First-principles data

Fe$_{2}$Ni$_{2}$Ir [Pmmm] by r²SCAN => largest atomic moment 3.22 μB, magnetisation 0.95 T, size of the spin polarisation at Fermi level 34 %, lead of parallel spins over the best other order -57 meV per magnetic atom
BaIn2Ge2As2 [R3m] by r2SCAN+rVV10 => energy of formation -0.48 eV/atom
Ti$_{3}$CdC$_{2}$ [P$\bar{3}$m1] by r²SCAN => volume 13.3 Å³/atom
Ni$_{5}$CuSbSe$_{2}$ [I4mm] by r²SCAN => energy of formation -0.19 eV/atom
CuAl$_{3}$O$_{6}$ [Cm] by r²SCAN => density 4.15 g/cm³, energy above competing phases 71 meV/atom, cohesive energy 5.74 eV/atom
LiSr$_{2}$FeN$_{2}$ [P4$_{2}$/mmc] by r²SCAN => energy of formation -0.60 eV/atom
MnAlF$_{7}$ [P2$_{1}$/c] by r2SCAN+U => mass that the first step gives off as F2 8.8 %
MgBeH4 [I41/a] by r²SCAN => density 1.37 g/cm³, energy above competing phases 50 meV/atom, cohesive energy 2.60 eV/atom
ZrAsF [P2$_{1}$/c] by r2SCAN+rVV10 => computed band gap 0.00 eV
MoFeO₃ [P6₃/mmc] by r2SCAN+U => net moment per magnetic atom with spins free to turn 0.00 μB
MnCo2B [Amm2] by r²SCAN => energy of formation -0.09 eV/atom
Ag$_{2}$CdSnTe$_{2}$Se$_{2}$ [Fmm2] by HSEsol => net moment 0.00 μB/atom
Cs$_{26}$Al$_{2}$P$_{6}$Te$_{7}$ [P$\bar{3}$] by r²SCAN => net moment 0.00 μB/atom
NbMoMn3P5 [Pmc21] by r2SCAN+rVV10 => computed band gap 0.00 eV
tetragonal caesium azide [I4/mcm], (112) slab by r²SCAN => surface energy 0.15 J/m2
Ni$_{3}$VO$_{5}$ [C2/m] by r2SCAN+U => energy of formation -1.63 eV/atom
Cl₆GeInRb [P3, #143], without spin polarization by r²SCAN => volume 31.9 Å³/atom
Na$_{2}$MgS$_{2}$ [Ibam] by r2SCANh => net moment 0.00 μB/atom
zinc aluminum selenide [I$\bar{4}$] by r²SCAN => density 4.27 g/cm³, energy above competing phases -30 meV/atom, cohesive energy 3.67 eV/atom; vs observed: density 4.37 g/cm³ (chalcopyrite type)
Cu2AsF [P63/mmc] by r2SCAN+rVV10 => net moment 0.00 μB/atom
BaYGe2 [P4/mmm] by r²SCAN => energy of formation -0.64 eV/atom
In$_{2}$Ta$_{2}$O$_{5}$ [Pm] by r²SCAN => density 7.24 g/cm³, energy above competing phases 115 meV/atom, cohesive energy 6.17 eV/atom, states at Fermi level 0.09 per eV per atom
pre-perovskite lead(II) titanate by r²SCAN => energy of formation -2.54 eV/atom; vs observed: PbTiO3 (macedonite, P4mm): formation enthalpy -1198.7 kJ/mol (298.15 K)
NiPdF$_{4}$ [Pnc2] by r2SCAN+U => energy of formation -1.84 eV/atom
La$_{2}$CuTiO$_{6}$ [C2/c] by HSE => net moment 0.00 μB/atom
SrGeO2 [P4/n] by r²SCAN => net moment 0.00 μB/atom
Ni$_{2}$SeS [R3m] by r2SCAN+rVV10 => largest atomic moment 0.41 μB, magnetisation 0.01 T, size of the spin polarisation at Fermi level 4 %
Sr2GaOsO6 [R-3] by HSE => computed band gap 1.68 eV
ScFe4Si2 [Pnnm], (110) surface by r²SCAN => surface energy 2.12 J/m2
Sc$_{3}$Co$_{4}$Pd$_{2}$In$_{3}$ [I4/mmm], (116) slab by r²SCAN => work function 4.17 eV
GaVO$_{2}$ [R$\bar{3}$m], (0001) slab by r²SCAN => work function 4.27 eV
Ag$_{5}$(BF$_{4}$)$_{2}$F$_{4}$ [P$\bar{1}$], (001) slab by r²SCAN => surface energy 0.22 J/m2